| Crystal | Symmetry | Case | Theory | Remark | Result |
|---|---|---|---|---|---|
| diamond cubic Si | - | sulfur at a substitutional site next to tellurium at a substitutional site, Q = +1, S = 1/2, point group ~Cs | DD-PBE0 on HSE06 geometries | probably depends on the cell's size; sensitive to the k-mesh | summed spin population Σρ(S) 0.03 electrons; summed spin population Σρ(Si) 0.96 electrons; summed spin population Σρ(Te) 0.01 electrons |
| InP(001)-(2×2), H-covered | - | neutral Se atom on P's site, one hydrogen atom per dimer, 1.39 nm² surface cell | rev-vdW-DF2//r²SCAN+rVV10 | r2SCAN+rVV10 missed its lab check; the dopant has lost some of that site's bonds | segregation energy from the ninth atomic layer to the top atomic layer (a threefold site next to one anion) (negative if favourable) -0.25 eV |
| Cl_O defect in melt-quenched amorphous InGaZnO4 (quench rate: 270 K/ps) | - | at the oxygen site bound to zinc at 1.87 and 1.98 Å and to indium at 2.08 and 2.22 Å prior to defect formation | DD-PBE0 | a learned potential made the glass; not checked against measurements; one site in one model; includes a lasting rearrangement of the glass | energy change on filling the oxygen vacancy from ½Cl2 (charge 0 before and +1 after, Fermi level at the conduction band edge, negative if favourable) -2.44 eV; energy change on filling the oxygen vacancy from ½Cl2 (charge +2 before and +1 after, Fermi level at the conduction band edge, negative if favourable) -4.00 eV |
| gas-phase ligand exchange Ir(Me-amd)(CO)2 + AlH3 → IrH(CO)2 + AlH2(Me-amd) | - | Me-amd: N,N'-dimethylacetamidinate | PBE0-D3(BJ)//ωB97X-D3(BJ) | not checked against measurements; one step's saddle wasn't found in DFT; part of the path wasn't followed, so the barrier may be higher | H(TS) − ΣH(isolated starting reactants) at 298 K for step 1 of 2 on the singlet path -108.2 kJ/mol |
| AgCl (100) | - | reaction Ag* + Cl* + HBr(g) → AgBr* + HCl(g) at a top Ag atom (originally bonded to 4 Cl), in-plane supercell area: 1.81 nm2 | ωB97M-V//r²SCAN+rVV10 | not checked against measurements; the whole slab distorted, so it may not be the real surface | ΔE_uptake of the ligand -0.31 eV |
| indium aluminum nitride InAl7N8 | Cm | aluminum-site rhenium, atomically ordered alloy, substitution at the 4b Wyckoff site, 4 neighbouring N atoms, average site–N distance 1.90 Å | r2SCAN | - | Bader charge of the Re atom in charge state +4 2.40 e; Bader charge of the Re atom in charge state +3 2.18 e; Bader charge of the Re atom in charge state +2 1.95 e; Bader charge of the Re atom in charge state +1 1.61 e; Bader charge of the Re atom in charge state 0 1.24 e; Bader charge of the Re atom in charge state -1 0.91 e |
| perovskite CaTiO3 with 4 Na for Ca and 4 Ta for Ti in 8 formula units | - | one quasi-random cell, stress-free, space group P1, pseudocubic axes a ≤ b ≤ c, single domain at 0 K and fixed strain | PBEsol | the same calculation in r2SCAN+rVV10 missed its lab check; the perovskite cell's tilts and polarity may come from its cation order; the cell is polar, so this may be a frozen ferroelectric's response; r2SCAN+rVV10 overestimates undoped CaTiO3's permittivity | mean zero-frequency dielectric permittivity ε(0) 125; static relative permittivity along the a axis 160; static permittivity in the b direction 126; static permittivity εc 88.5 |
| tungsten carbide W2C | P-31m | manganese in an interstitial position | PBEsol on r²SCAN geometries | not checked against measurements | dissolution energy of Mn, referenced to bulk Mn 3.80 eV |